1. SiC (P63mc), F_C at a 90° C-core Shockley partial on the (0001) basal plane, 4H polytype, Burgers vector 1/3⟨1-100⟩, line along ⟨11-20⟩, glide plane (0001), core structure: glide set, with the double-period reconstruction, one defect per 12.3 Å of line: r²SCAN shortest interatomic distance to F at the core in charge state +1 1.81 Å, Löwdin Q(F), core site, charge state +1 -0.40 e, distance of the lowest-energy site from the dislocation core centre, charge state +1 0.4 Å, Voronoi excess volume, before segregation, of its most favourable core site at charge +1 -5.6 %
2. zinc-blende AlP (F-43m), interstitial Co (Co_{i}): DD-RSH-CAM (remark: a lower state may be missing; less sure for a partly filled d or f shell; this method missed its lab check) (+2/+1) thermodynamic transition level above the valence band edge 0.93 eV, (+2/+1) thermodynamic transition level below the conduction band edge 1.56 eV
3. hydroxylated α-cristobalite SiO2(101) with 4.9 single silanols per nm², reaction O-Mo(NtBu)2(NMe2)* + NH3 → O-Mo(NtBu)2(NH2)* + HNMe2 (co-reactant's ligand exchange; following O-H* + Mo(NtBu)2(NMe2)2 → O-Mo(NtBu)2(NMe2)* + HNMe2; the grafted Mo is bonded to one O of the surface), 1.63 nm² surface cell: HSE06-D3(BJ)//r2SCAN+rVV10 (remark: r2SCAN+rVV10 missed its lab check on barriers; a higher saddle may lie on the way; a lower path may exist) activation barrier relative to the adsorbed state 1.22 eV, apparent activation energy (TS relative to the separated reactants) 0.55 eV, Ea,rev (from adsorbed products) 0.74 eV
4. low-density amorphous structure of InGaZnO4 at 4.75 grams per cubic centimetre, In atom (bonded to 5 O; 3.38 Å from the defect) at an O vacancy holding one H (charge +1; as H on metal; the missing O was bonded to 2 In and 1 Ga; nearest metals Ga at 1.8 Å, In at 2.3 Å, In at 2.4 Å, Ga at 3.3 Å and Zn at 3.4 Å): r²SCAN (remark: not checked against measurements; a learned potential made the glass; without the cell's charged background, about 0.2 eV higher per unit of positive charge; with the core hole its sign may differ) initial-state In 1s binding energy relative to the average for indium in the defect-free film 0.04 eV, initial-state In 1s core-level binding energy shift relative to the same atom in the defect-free structure 0.02 eV